First-principles data

Sr2NiTiO6 [Fm-3m]
functional: r2SCAN+U shifted to the HSE06 gap
linear absorption coefficient (direct transitions, 589 nm): 6.6 per μm
maximum theoretical PV efficiency for a 0.5-micrometer-thick absorber (direct absorption only): 16.9 %

La6GeBi2Te3 [C2/m]
functional: r2SCAN+rVV10
zz component of the Ge electric-field-gradient tensor in its principal axis system: 1.10 ×10²¹ V/m²
EFG asymmetry parameter η at the Ge site: 0.07
magnitude of e²qQ/h at the Ge site: 5.21 MHz
highest nuclear quadrupole resonance frequency of germanium: 0.868 MHz
zz component of the Bi electric-field-gradient tensor in its principal axis system: 4.28 ×10²¹ V/m²
EFG asymmetry parameter η at the Bi site: 0.18

Cs2PbMnBr6 [P-3m1]
functional: HSE
calculated smallest valence-to-conduction band separation at the same k-point: 4.43 eV
bandgap calculated with spin–orbit coupling (SOC): 3.61 eV

Mn6Si2B [P-62m]
functional: r²SCAN
imaginary dielectric function ε2 (interband only) at 0.5 eV: 45
imaginary dielectric function ε2 (interband only) at 0.75 eV: 23
imaginary dielectric function ε2 (interband only) at 1 eV: 25
imaginary dielectric function ε2 (interband only) at 1.25 eV: 27
imaginary dielectric function ε2 (interband only) at 1.5 eV: 24
imaginary dielectric function ε2 (interband only) at 2 eV: 20

PuHCl6 [C2/c]
functional: r2SCAN+rVV10
⟨q_Bader⟩(Pu): 2.26 e
⟨q_Bader⟩(H): 0.43 e
⟨q_Bader⟩(Cl): -0.45 e

cubic GaV4S8
functional: r²SCAN
bare intraband plasma frequency ħω_p: 1.00 eV
lowest-energy plasmon: 21.64 eV
percentage of solar radiation absorbed by an opaque slab: 65 %
daylight transmittance of a 10 nm film: 44 %
average interband dielectric loss factor ε″ over the 800–2500 nm band: 4.3

La5AlS4 [I4/m]
functional: r2SCAN+rVV10
zz component of the Al electric-field-gradient tensor in its principal axis system: 1.14 ×10²¹ V/m²
EFG asymmetry parameter η at the Al site: 0.00
magnitude of e²qQ/h at the Al site: 4.04 MHz
highest nuclear quadrupole resonance frequency of aluminum: 1.21 MHz
zz component of the S electric-field-gradient tensor in its principal axis system: 0.51 ×10²¹ V/m²
EFG asymmetry parameter η at the S site: 0.86

Sr2InUO6 [P21/c]
functional: r2SCAN+U
me* (DOS): 3.2 mₑ
Nc at room temperature: 1.4e+20 cm⁻³
ΔE to next CB (same spin): 0.07 eV
density of states effective mass of holes: 36 mₑ
effective density of states for holes at room temperature: 5.4e+21 cm⁻³
spacing between the uppermost valence band and the next one of like spin: 1.13 eV

Eu3Ga5 [Cmcm]
functional: r²SCAN
normalized volume derivative of the magnetic moment, (V/M)(dM/dV): 0.02
bulk modulus: 50.9 GPa

La2GaGe3 [Pmm2]
functional: r²SCAN
⟨q_Bader⟩(La): 1.45 e
⟨q_Bader⟩(Ga): -0.42 e
⟨q_Bader⟩(Ge): -0.82 e

ScAg2Zn [F-43m]
functional: r²SCAN
N(EF): 0.65 per eV per atom

Zr5NbMn6 [Immm]
functional: r2SCAN with spin–orbit coupling
magneto-crystalline anisotropy energy density K_MCA: 0.33 MJ/m³
anisotropy energy E_ani: 0.077 meV per magnetic atom
μ₀H_a: 1.0 T
hardness parameter κ: 0.81
theoretical (BH)_max: 128 kJ/m³
spin-only magnetisation: 0.80 T